According to DFT-r2SCAN, cubic MnGa4 (Im-3m, #229) (no spin) has a formation energy of -0.08 eV/atom. According to r²SCAN+rVV10, KNiRu2As3 (Immm) has a formation energy of -0.41 eV/atom. According to DFT-r2SCAN, rhombohedral Na2MgZnH6 (R-3, #148) has a formation energy of -0.17 eV/atom. At the DFT-r2SCAN level, melilite-type Y2Be2GeO7 shows a formation energy of -3.13 eV/atom. At the r²SCAN+rVV10 level, orthorhombic La2TiSeS4 (Pnma, #62) shows a formation energy of -2.10 eV/atom. At the r²SCAN+rVV10 level, Be3Ga7AlI16 (P1) shows a formation energy of -0.46 eV/atom. According to DFT-r2SCAN, tetragonal PaPO (P4/nmm, #129) has a formation energy of -2.48 eV/atom. At the DFT-r2SCAN level, trigonal Hf2N (P-3m1, #164) shows a formation energy of -1.36 eV/atom. At the DFT-r2SCAN level, monoclinic RbNaZnO2 (C2/c, #15) shows a formation energy of -1.51 eV/atom. According to r²SCAN+rVV10, MgHg2CdS4 (P-4m2) has a formation energy of -0.70 eV/atom. According to DFT-r2SCAN, TbZrNi2Bi2 (P-4m2) has a formation energy of -0.58 eV/atom. According to DFT-r2SCAN, tetragonal Pt5AlP (P4/mmm, #123) has a formation energy of -0.66 eV/atom. According to DFT-r2SCAN, zircon ErVO4 has a formation energy of -3.32 eV/atom. At the r²SCAN+rVV10 level, monoclinic TlAlSi2As4 (C2/m, #12) shows a formation energy of -0.18 eV/atom. At the DFT-r2SCAN level, triclinic K10Cd2O7 (P-1, #2) shows a formation energy of -1.21 eV/atom. At the DFT-r2SCAN level, orthorhombic HfPt2 (Pnma, #62) shows a formation energy of -1.14 eV/atom. According to r²SCAN+D4, rhombohedral AuThN (R-3m, #166) has a formation energy of -1.39 eV/atom. At the DFT-r2SCAN level, trigonal Ni2BeGe2 (P-3m1, #164) shows a formation energy of -0.20 eV/atom. At the r²SCAN+rVV10 level, Sb2TeS2 (Pnma) shows a formation energy of -0.22 eV/atom. According to DFT-r2SCAN, rhombohedral Ca2Cd2ZnO5 (R-3m, #166) has a formation energy of -2.07 eV/atom. According to DFT-r2SCAN, monoclinic Lu2Hf (C2/m, #12) has a formation energy of 0.06 eV/atom. At the HSE06+D3 level, tetragonal Ga2TeSe2 (I41md, #109) shows a formation energy of -0.59 eV/atom. At the DFT-PBE level, cubic YScNi2 (Fm-3m, #225) shows a formation energy of -0.41 eV/atom. At the DFT-r2SCAN level, Ni12Sn3Te2 (I-4m2) shows a formation energy of -0.10 eV/atom.